{"formula": "wurtzite AlN with Be on 8.33% of the cation sites and Ti on 8.33% of the cation sites", "case": "stress-free, one quasi-random Al40Be4Ti4N48 cell", "xc": "r2SCAN+rVV10", "volume/cation [Å³]": 20.61, "axial ratio": 1.586, "ū (cell-averaged internal parameter)": 0.3839}
{"formula": "gas-phase reaction P(iPr)3 → PH(iPr)2 + propene", "xc": "PBE0-D3(BJ)", "remark": "not checked against measurements", "enthalpy of reaction at 298 K [kJ mol⁻¹]": 98.5, "reaction entropy change at 298 K, 1 bar [J/(mol K)]": 190}
{"formula": "amorphous Ga-Zn oxide (Ga:Zn = 5:1)", "case": "O atom (bonded to 3 Ga; 3.11 Å from the defect) at interstitial H (charge -1; as a hydroxyl; nearest metals Ga at 2.4 Å, Ga at 2.6 Å, Ga at 2.6 Å, Ga at 2.8 Å and Zn at 2.8 Å)", "xc": "r²SCAN", "remark": "such values missed their lab check; a learned potential made the glass; it may ionize in a larger cell; metals trap two of the electrons, and in HSE06 such forms are almost never as stable as charge +1; includes a lasting rearrangement of the glass", "¹⁷O QCC (C_Q) [MHz]": 5.31, "quadrupolar asymmetry parameter ηQ": 0.69}
{"formula": "a free-standing (211) film of 5 cation layers cut from antipolar orthorhombic (Pbca) HfO2", "case": "indexed on a 10.0 × 5.2 × 5.0 Å cell, at +1.5% biaxial strain, bare", "xc": "r2SCAN+rVV10", "remark": "not checked against measurements; the k-mesh can miss a band edge", "electron affinity E_vac − EC (bulk EC, avg. of both faces) [eV]": 2.66}
{"formula": "an isolated pair of neutral H and Sn atoms", "case": "lowest electronic state found", "xc": "scalar-relativistic r2SCAN", "energy difference ΔE between the second-lowest and lowest electronic configurations found at a separation of 0.35 Å [eV]": 0.92, "energy difference ΔE between the second-lowest and lowest electronic configurations found at a separation of 0.4 Å [eV]": 0.90, "energy difference ΔE between the second-lowest and lowest electronic configurations found at a separation of 0.45 Å [eV]": 0.90, "energy difference ΔE between the second-lowest and lowest electronic configurations found at a separation of 0.5 Å [eV]": 0.88, "energy difference ΔE between the second-lowest and lowest electronic configurations found at a separation of 0.6 Å [eV]": 0.74, "energy difference ΔE between the second-lowest and lowest electronic configurations found at a separation of 0.7 Å [eV]": 0.45}
{"formula": "MoOCl4 adsorbed on bare C54-TiSi2(001)", "case": "coverage 0.64 per nm², intact", "xc": "rev-vdW-DF2", "remark": "partly dissociated, with a bond stretched by over 18%; the thin slab distorts; the surface is metastable, as it has a lower form; at best metastable, as a reacted form is lower in r2SCAN+rVV10", "min. d(O–Ti), adsorbate O to surface Ti [Å]": 1.82}
{"formula": "the gas-phase ion-pair formation e⁻ + GaH3(PMe3) → GaH2(PMe3)⁺ + H⁻ + e⁻", "xc": "B2GP-PLYP-D3(BJ)//ωB97X-D3(BJ)", "remark": "not checked against measurements", "0 K thermochemical limit for the reaction [eV]": 8.05}
{"formula": "N–Si bond scission of SiN* to N* + Si* over Ru(10-15)", "xc": "rev-vdW-DF2", "TS N···Si distance (bond cleavage) [Å]": 2.58, "rigid-slab imaginary frequency at the first-order saddle point, given as a positive number [cm-1]": 164, "net charge on the adsorbate at the saddle point (Bader partitioning) [e]": -0.35, "zero-point energy correction to the forward activation energy [eV]": -0.03}
{"formula": "bare Cu(111)", "case": "reaction Hf(NMe2)4 → C8H23HfN4* + H* (by C-H scission; Hf(NMe2)4 = tetrakis(dimethylamido)hafnium) at a full inhibitor layer of 1-hexyne (bound by BuCCH → C6H9* + ½ H2; 6.1 per nm²), less one molecule per cell,, 1.48 nm² cell, gas at 10 Pa", "xc": "transition-state theory on optB88-vdW//r2SCAN+rVV10", "remark": "not checked against measurements; a surface atom is drawn up, over an unknown barrier; from a constrained structure, not a true saddle; with estimated vibrations", "Arrhenius activation energy for reaction from the adsorbed state (250 °C) [eV]": 3.84, "log10 of the first-order rate constant for reaction of the adsorbed species, in s⁻¹, at 250 °C": -27.1, "log10 γ (γ = reaction probability per collision) at 250 °C": -36.7}
{"formula": "RuAl(110) with 9.0 F per nm² on its terrace", "case": "etch step *AlF + *F → AlF2(g) (the Al is an adatom, and takes F from the terrace), 1.00 nm² cell", "xc": "transition-state theory on RPBE//r2SCAN+rVV10", "remark": "not checked against measurements; its electronic state is in doubt; r2SCAN+rVV10's magnetism here may be an artefact; the products lie above the transition state", "log₁₀ k at 25 °C (k in s⁻¹, from the initial state)": 11.8}
{"formula": "SiC", "sg": "F-43m", "case": "O on C's site at the extrinsic stacking fault on (111), charge 0", "xc": "r²SCAN", "remark": "not checked against measurements; a lower structure may be missing", "E_seg at the site nearest the fault plane, negative for binding [eV]": 0.488, "E_seg at the most stable site near the fault, negative for binding [eV]": 0.333, "Δγ per 1% of sites (dilute random solution estimate) [mJ/m²]": 35.9}
{"formula": "amorphous In-Ga-Zn oxide (In:Ga:Zn = 5:1:6)", "case": "Zn atom (bonded to 4 O; 3.90 Å from the defect) at interstitial H (charge -1; as H on metal; nearest metals Zn at 1.6 Å, Zn at 1.7 Å, In at 2.7 Å, In at 3.4 Å and Ga at 3.6 Å)", "xc": "HSE06 on r2SCAN geometries", "remark": "such values missed their lab check; a learned potential made the glass; usually not the lowest form at this charge; includes a lasting rearrangement of the glass", "C_Q (e²qQ/h) of ⁶⁷Zn [MHz]": -19.1}